DFT results

Formula & Symmetry & Theory & Density of states within about 0.2 eV of the Fermi level [states/eV per atom] & Mean Fermi velocity [10⁵ m/s] \\
\hline
Nb₂CN & No. 166 & AM05 & 0.310 & 7.250 \\